compound	space group	case	theory	theoretical bandgap [eV]
CsAgPo	P4/nmm, #129	biaxially strained by +3% in the (001) plane, cell otherwise fixed	HSE06 hybrid DFT	1.01